Computed values

formula, system, functional, remark, result
low-density a-InGaZnO4 (ρ = 5.53 g/cm³), "H atom (of a hydroxyl; nearest O at 0.990 and 1.66 Å; its O has Zn at 2.01 Å (which has 4 O), Ga at 2.09 Å (5 O), In at 2.25 Å (6 O)) at interstitial H (charge -1; as a hydroxyl; nearest metals Zn at 2.4 Å, Ga at 2.4 Å, Ga at 2.5 Å, Ga at 2.6 Å and In at 2.7 Å)", DFT-r2SCAN, "such values missed their lab check, which had only other elements; a learned potential made the glass; metals trap two of the electrons, and in HSE06 such forms are almost never as stable as charge +1; includes a lasting rearrangement of the glass", C_Q(²H) 0.208 MHz; EFG asymmetry parameter η 0.05
cyclo[CCHCH(O)CHCHCH]* → cyclo[CCH(O)CHCCHCH]* + H* on W(110), -, r2SCAN+rVV10//rev-vdW-DF2, not checked against measurements, ΔE of reaction with adsorbates at infinite separation 0.10 eV
borosilicate glass (BSG) with 4 B atoms per 15 Si atoms (Si30B8O72 cell), "reaction B-O + NH3 → B-NH2 + H-O of one molecule with one B-O bond, at a single typical bond 1.36 Å long, where the attacked boron has 3 B–O bonds and the leaving oxygen has 1 O–B and 1 O–Si bonds 145° apart", PBE0-D3(BJ) on r2SCAN+rVV10 geometries, not checked against measurements; the glass is a bond-switching model; other bonds change too, insertion energy of the intact molecule from the gas phase to a site beside the bond in the empty glass -1.03 eV
reaction MoCl* → Mo* + Cl* on Si-terminated tetragonal MoSi2(112) precovered with 7.3 Si per nm², supercell area of 1.24 nm², optB88-vdW//rev-vdW-DF2, "the same calculation in rev-vdW-DF2 missed its lab check on clean surfaces' barriers; the saddle has no imaginary mode on a rigid slab; the surface itself rearranges; the layer rearranges into a higher form than its reference, and a lower one may exist; the search may have missed a lower arrangement of the layer", "transition-state destabilisation relative to the clean surface, both energies referenced to the gas (positive = less stable) -0.72 eV"